At the DFT (r2SCAN) level, Al on Zr's site next to interstitial H in HfZrO4 in Pc (an ordered alloy) shows an association energy for Al_Zr (q = 0) + Hᵢ (q = +1) → (Al_Zr–Hᵢ) (q = +1) (energy released on pairing) of 0.36 eV, an association energy for Al_Zr (q = -1) + Hᵢ (q = +1) → (Al_Zr–Hᵢ) (q = 0) (energy released on pairing) of 0.78 eV and an association energy for Al_Zr (q = -1) + Hᵢ (q = -1) → (Al_Zr–Hᵢ) (q = -2) (energy released on pairing) of -0.01 eV. According to hybrid DFT (HSE06), Zr_Y–Hf_Y in bixbyite Y₂O₃ has an association energy for Hf_Y (q = +1) + Zr_Y (q = +1) → (Hf_Y–Zr_Y) (q = +2) (energy released on pairing) of -0.30 eV, an association energy for Hf_Y (q = +1) + Zr_Y (q = 0) → (Hf_Y–Zr_Y) (q = +1) (energy released on pairing) of 0.01 eV, an association energy for Hf_Y (q = 0) + Zr_Y (q = 0) → (Hf_Y–Zr_Y) (q = 0) (energy released on pairing) of 0.26 eV and an association energy for Hf_Y (q = 0) + Zr_Y (q = -1) → (Hf_Y–Zr_Y) (q = -1) (energy released on pairing) of 0.17 eV. According to hybrid DFT (HSE06), V_Ga–Ca_Ga in wurtzite GaN in P6₃mc (remark: Ca_Ga–v_Ga can rearrange into a lower defect) has an association energy for Ca_Ga (q = -1) + V_Ga (q = -2) → (Ca_Ga–V_Ga) (q = -3) (energy released on pairing) of -0.38 eV. According to hybrid DFT (HSE06), Mg_C–Mg_C in cubic diamond (C) (remark: Mg_C–Mg_C(+2) is lower with its parts further apart; Mg_C–Mg_C(+2) may not be converged; a lower state of Mg_C–Mg_C(+2) may be missing) has an association energy for Mg_C (q = +1) + Mg_C (q = +1) → (Mg_C–Mg_C) (q = +2) (energy released on pairing) of 3.10 eV.